an O vacancy in amorphous In-Ga-Zn oxide (In:Ga:Zn = 2:1:3) by HISS (remark: a learned potential made the glass; not checked against measurements) => std. dev. over sites of the lowest single-hop barrier for the vacancy to move, charge +2 0.43 eV
F-for-O substitution in amorphous In-Ga oxide with 1 In to every 2 Ga by DD-PBE0 (remark: a learned potential made the glass; not checked against measurements; a lower hop is often missed; one hop doesn't show how mobile it is; the sites that gave a value needn't be typical) => σ_site of the lowest single-jump barrier for F migration, charge +1 0.74 eV
V_O defect in amorphous In-Ta oxide, In/Ta = 5/1 by HSE06 (remark: a learned potential made the glass; not checked against measurements) => std. dev. over sites of the lowest single-hop barrier for the vacancy to move, charge +2 0.35 eV
F on O's site in amorphous In-Ga-Zn oxide (In:Ga:Zn = 2:1:2) by HISS (remark: a learned potential made the glass; not checked against measurements; a lower hop is often missed; one hop doesn't show how mobile it is) => σ_site of the lowest single-jump barrier for F migration, charge +1 0.65 eV
a-In-Ga-Sn-O (In:Ga:Sn = 4:1:1) containing an H_i defect by DD-PBE0 (remark: a learned potential made the glass; not checked against measurements) => SD over sites of the lowest one-hop proton transfer barrier to another O, charge state +1 0.33 eV
F-for-O substitution in amorphous In-Zn oxide with 1 In to every 5 Zn by HSE06 (remark: a learned potential made the glass; not checked against measurements; a lower hop is often missed; one hop doesn't show how mobile it is; the sites that gave a value needn't be typical) => σ_site of the lowest single-jump barrier for F migration, charge +1 0.42 eV